With ωB97M-V/C-PCM//B3LYP-D4, we obtain for the aqueous-phase reaction of H2O with GeF3-GeH3 (Ge cluster model) that breaks the Ge-Ge bond (microsolvated by 3 additional waters, in pure water, associative channel) (remark: this method missed its lab check; in ωB97M-V/SMD it lies below a neighboring minimum, so is no barrier from that side) a ΔG(separated reactants → transition state 2) for forming the Ge–O bond at 25 °C of 16.8 kJ/mol.
With B3LYP-D4/C-PCM, we obtain for the first transition state in the aqueous cleavage of the B-N bond of B(OH)2-NHBH2 (a cluster model of boron nitride) by OH⁻ (3 further explicit waters, etchant at 1 mol/L, associative path; at this point: B-O forms and H transfer) a length of the B–N bond to the leaving group of 1.493 Å, a magnitude of the imaginary frequency ν‡ of 257 cm-1, a r(B–O, forming) of 1.984 Å and an angle between the forming bond and the leaving-group bond of 100 °.
With ωB97X-D3(BJ), we obtain for the transition structure for gas-phase silyl-group transfer between MoF5 and Si2H6 to form Mo(SiH3)F4 and SiH3F (doublet PES) a length of the developing silicon–fluorine bond of 1.64 Å and a Mayer bond order (MBO) of the Si–F bond being formed of 0.91.
Calculations on a vacancy of Ge next to a vacancy of Si in zinc-blende SiGe (F-43m) (an ordered alloy, charge -3, spin 1/2, about C1 symmetry, nucleus: Si with 4 Ge at 2.41 to 2.45 Å, 5.69 Å from the atom with the most spin) with HSE06 (remark: sensitive to the k-mesh; the isotropic part lacks core polarization) yield a ²⁹Si principal hyperfine coupling constant (smallest in magnitude) of -31.5 MHz, an intermediate-magnitude principal value of the ²⁹Si hyperfine tensor of -32.8 MHz and a largest-magnitude principal value of the ²⁹Si hyperfine tensor of -47.7 MHz.
Calculations on the reaction Mo(C6H6)2 → C12H11Mo* + H* (by C-H scission, on the surface's metal atoms) at a full inhibitor layer of acetylacetone (enol) (bound by Hacac → C5H7O2* + ½ H2; 3.4 per nm²) on TiN (100), bare (1.78 nm² supercell, gas pressure 10 Pa) with transition-state theory on r2SCAN+rVV10 (remark: not checked against measurements; a structure isn't fully relaxed; from a constrained structure, not a true saddle; its electronic state is in doubt; the final products' energy is unknown; with estimated vibrations) yield a log10(net TOF / s⁻¹) at 150 °C, without competing reactions of -55.6, a log10(net TOF / s⁻¹) at 250 °C, without competing reactions of -45.0 and a log10(net TOF / s⁻¹) at 350 °C, without competing reactions of -37.7.
Calculations on the gas-phase reaction Mg(acac)2(OH2) → Mg(acac)2 + H2O (acac: acetylacetonato) with ωB97M(2)//PBE0-D3(BJ) (remark: not checked against measurements) yield a BDE_298 of 41.1 kJ/mol.
With r²SCAN, we obtain for H at an interstitial site in amorphous In-Ga-Zn oxide (In:Ga:Zn = 1:3:6 at. ratio) (sample average, E_F set to the CBM, μ = ½E(H2)) (remark: a learned potential made the glass; the activation energy is too high, to judge by measurements) a combined formation (lowest) and long-range migration energy, E_f + E_b, in the +1 charge state of 0.23 eV.
With scalar-relativistic MP2, we obtain for an isolated neutral H–Cs atom pair (spin-polarized (unrestricted), lowest state found) (remark: unlike r2SCAN's) a net number of unpaired spins at a separation of 0.2 Å of 0.00.
Calculations on the gas-phase dissociation RuOI⁻ → RuI + O⁻ with ωB97M-V//ωB97X-D3(BJ) (remark: not checked against measurements; unsure, as CCSD(T) disagrees) yield a D(0 K) of 5.58 eV.
Calculations on NiSb2 (Pnnm) (r2SCAN structure, axes c < a < b) with r²SCAN yield a Fermi velocity averaged over the Fermi surface of 7.15 ×10⁵ m/s.
With PBEsol on r2SCAN geometries, we obtain for the recoil ejection of O from the surface of fluorinated monoclinic HfO2(001), with 7.6 bridging F per nm² (kick along the outward normal to the O atom, which has 3 O-Hf bonds to the surface and lies 1.71 Å below the highest atom, 1.06 nm² cell at 0 K) (remark: not checked against measurements) a frozen-geometry removal energy E_rem of neutral O of 10.21 eV.
Calculations on an O atom (bonded to 2 In, 1 Ga and 1 Zn at 1.80 to 2.22 Å) in amorphous mixed oxide of indium, gallium and zinc in the atomic proportions 3:1:1 (undefected host, quenched structure no. 2) with LAK on r2SCAN geometries (remark: such values missed their lab check; a learned potential made the glass) yield a ¹⁷O quadrupolar coupling constant C_Q of -2.17 MHz.
With harmonic transition-state theory on r2SCAN+rVV10//rev-vdW-DF2, we obtain for *CNH → *CN + *H over Ru(10-11) (remark: the same calculation in rev-vdW-DF2 missed its lab check on barriers) a log10(k_1/s⁻¹), forward step, T = 200 °C of 6.7, a log10(k_1/s⁻¹), forward step, T = 300 °C of 7.8, a log10(k_1/s⁻¹), forward step, T = 400 °C of 8.7 and a log10(k_rev/s⁻¹) at 300 °C, per site at unit coverages of 3.4.
With r2SCAN-D4//ωB97X-D3(BJ), we obtain for the gas-phase dissociative electron attachment e⁻ + ZrCl2(NMe2)2 → ZrCl2(NMe2) + NMe2⁻ (remark: not checked against measurements) a thermochemical threshold E_th(0 K) of 3.20 eV.
Calculations on an O atom (bonded to 4 In at 2.07 to 2.19 Å) in amorphous In-Ga-Zn oxide (In:Ga:Zn = 10:1:1) (defect-free, quenched sample 1) with LAK on r2SCAN geometries (remark: such values missed their lab check; a learned potential made the glass) yield a ¹⁷O quadrupolar coupling constant C_Q of -1.76 MHz.
Calculations on an ordered monolayer of the alkyne C10H18 (R-C≡CH → RCC* + ½ H2, R = octyl) on bare Mo(110) with r2SCAN+rVV10 on rev-vdW-DF2 geometries (remark: not checked against measurements; a small difference, which magnifies errors) yield an incremental reaction energy per added molecule (3.58 → 4.09 nm⁻², negative if exothermic) of -3.4 eV and an incremental reaction energy per added molecule (4.09 → 4.77 nm⁻², negative if exothermic) of -4.2 eV.